DFT results

When Cs6 Pt1 Te2 in No. 225 is calculated with PBE, the enthalpy of formation is -0.58 eV per atom. We ran r²SCAN+rVV10 on ordered ZrI0.5Br0.5Cl in No. 6 and found that its enthalpy of formation is -1.64 eV per atom. When Na2 Ni1 O4 Pd1 in No. 10 is calculated with r²SCAN+U, the enthalpy of formation is -1.31 eV per atom. When As3 Ba1 Li1 P4 in No. 2 is calculated with r²SCAN, the enthalpy of formation is -0.49 eV per atom. We ran r²SCAN+rVV10 on Cs1 I5 Tl4 in No. 83 and found that its enthalpy of formation is -0.92 eV per atom. When Li1 N2 Ta1 in No. 166 is calculated with HSEsol, the enthalpy of formation is -1.20 eV per atom. As measured, Rh2O3 (phase not stated) has a formation enthalpy of -91.5 kcal/mol (298 K). We ran r²SCAN on rhodium(III) oxide (Rh2O3) in No. 11 and found that its enthalpy of formation is -0.72 eV per atom. We ran r²SCAN on Ba2CrP2 in Ibam and found that its enthalpy of formation is -0.97 eV per atom. When LiInSnF6 in Pc is calculated with r²SCAN, the enthalpy of formation is -2.69 eV per atom. We ran r²SCAN+U on Ac2NiMnO6 in C2/m and found that its enthalpy of formation is -2.84 eV per atom. When La2MgCo6 in I41/amd is calculated with PBE, the enthalpy of formation is -0.02 eV per atom. When Al2 Ba1 in No. 141 is calculated with r²SCAN, the enthalpy of formation is -0.20 eV per atom.